DFT results

intermetallic Ti2RuAl (space group Fm-3m, cubic)
functional: PBEsol
remark: doubtful
ρ(300 K): 103.8 μΩ·cm

titanium tungsten aluminum carbide Ti3WAl2C2 (space group P3m1, trigonal)
functional: PBEsol
ρ(300 K): 33.8 μΩ·cm

WNbMo2 (space group Fm-3m), on the lattice of TaNbMo2
functional: r2SCAN
ρ(300 K): 5.5 μΩ·cm

intermetallic TaWNb2 (space group Fm-3m, cubic)
functional: r2SCAN
ρ(300 K): 10.6 μΩ·cm

intermetallic Au5Ag (space group R32, rhombohedral)
functional: PBEsol
ρ(300 K): 3.5 μΩ·cm

TiWC (space group P3m1)
functional: PBEsol
remark: doubtful
ρ(300 K): 66.6 μΩ·cm

barium silicide BaSi4 (space group I4/mmm, tetragonal), with the lattice vectors of BaAl4
functional: PBEsol
ρ(300 K): 23.5 μΩ·cm

Nb2CSi (space group P-6m2)
functional: r2SCAN
ρ(300 K): 62.5 μΩ·cm